{"compound": "h-BN", "space_group": "P63/mmc", "system": "interstitial H next to interstitial H, at the measured lattice, charge -1, spin 1/2, about C2h symmetry, nucleus: N with 3 B at 1.43 to 1.49 Å, 2.25 Å from the atom with the most spin, mean of 4 alike", "method": "r2SCAN on HSE06 geometries", "remark": "this charge is never the stable one; in a test radical the isotropic part was over 25% off the all-electron value", "isotropic ¹⁴N hfcc [MHz]": 7.80, "dipolar hyperfine coupling T of ¹⁴N (A∥ = A_iso + 2T) [MHz]": 2.14}
{"compound": "GaN (gallium nitride)", "system": "point defect Co_Ga, charge -1, spin 3/2, about C3v symmetry, nucleus: N with 4 Ga at 1.93 to 1.96 Å, 4.92 Å from the atom with the most spin, mean of 6 alike", "method": "PBEsol on HSE06 geometries", "isotropic ¹⁴N hfcc [MHz]": 0.89, "dipolar hyperfine coupling T of ¹⁴N (A∥ = A_iso + 2T) [MHz]": 0.15, "e²Qq/h (¹⁴N) [MHz]": -0.17, "site spin magnetisation (Voronoi-cell integration) [electrons]": 0.007}
{"compound": "Si2N2O", "space_group": "Cmc21", "system": "Sn on Si's site, charge -1, spin 1/2, about C1 symmetry, nucleus: N with 2 Si at 1.66 Å and 1 Sn at 2.07 Å, 2.07 Å from the atom with the most spin", "method": "DD-PBE0 on HSE06 geometries", "remark": "this charge is never the stable one", "isotropic ¹⁴N hfcc [MHz]": 55.0, "dipolar hyperfine coupling T of ¹⁴N (A∥ = A_iso + 2T) [MHz]": 7.61, "e²Qq/h (¹⁴N) [MHz]": -1.81, "site spin magnetisation (Voronoi-cell integration) [electrons]": 0.157}
{"compound": "quartz (silica)", "space_group": "P3_221", "system": "C_Si–N_O complex, charge 0, spin 1/2, about C1 symmetry, nucleus: N with 1 C at 1.43 Å and 1 Si at 1.74 Å, part of the defect and with the most spin", "method": "HSE06", "isotropic ¹⁴N hfcc [MHz]": 31.8, "dipolar hyperfine coupling T of ¹⁴N (A∥ = A_iso + 2T) [MHz]": 41.5, "e²Qq/h (¹⁴N) [MHz]": -5.73, "asymmetry parameter η": 0.61, "site spin magnetisation (Voronoi-cell integration) [electrons]": 0.861, "l = 0 projected spin population in the atom's PAW sphere [electrons]": 0.022}
{"compound": "β-Si3N4", "space_group": "P63/m", "system": "vacancy of Si next to interstitial O, charge -3, spin 1/2, about Cs symmetry, nucleus: N with 2 Si at 1.61 to 1.62 Å, 3.65 Å from the atom with the most spin", "method": "HSE06", "isotropic ¹⁴N hfcc [MHz]": 5.72, "dipolar hyperfine coupling T of ¹⁴N (A∥ = A_iso + 2T) [MHz]": 0.90, "e²Qq/h (¹⁴N) [MHz]": 1.16, "asymmetry parameter η": 0.11, "site spin magnetisation (Voronoi-cell integration) [electrons]": 0.017, "l = 0 projected spin population in the atom's PAW sphere [electrons]": 0.002}
{"compound": "anatase TiO2", "space_group": "I41/amd", "system": "N on O's site next to interstitial H, charge +1, spin 1/2, about Cs symmetry, nucleus: N with 1 H at 1.03 Å and 3 Ti at 2.07 to 2.47 Å, part of the defect and with the most spin", "method": "r2SCAN on HSE06 geometries", "remark": "this charge is never the stable one; in a test radical the isotropic part was over 25% off the all-electron value", "isotropic ¹⁴N hfcc [MHz]": 47.5, "dipolar hyperfine coupling T of ¹⁴N (A∥ = A_iso + 2T) [MHz]": 37.9}
{"compound": "wurtzite AlN", "space_group": "P63mc", "system": "C on N's site next to a vacancy of N, charge +3, spin 1/2, about Cs symmetry, nucleus: N with 4 Al at 1.88 to 1.92 Å, 3.08 Å from the atom with the most spin, mean of 2 alike", "method": "r2SCAN on HSE06 geometries", "remark": "in a test radical the isotropic part was over 25% off the all-electron value", "isotropic ¹⁴N hfcc [MHz]": 7.62, "dipolar hyperfine coupling T of ¹⁴N (A∥ = A_iso + 2T) [MHz]": 3.75}
{"compound": "GaAs (gallium arsenide)", "system": "N_As–V_Ga complex, charge -1, spin 1, about Cs symmetry, nucleus: N with 3 Ga at 1.92 Å, part of the defect, 4.34 Å from the atom with the most spin", "method": "PBEsol on HSE06 geometries", "isotropic ¹⁴N hfcc [MHz]": 0.62, "dipolar hyperfine coupling T of ¹⁴N (A∥ = A_iso + 2T) [MHz]": 1.01, "e²Qq/h (¹⁴N) [MHz]": -2.96, "site spin magnetisation (Voronoi-cell integration) [electrons]": 0.048}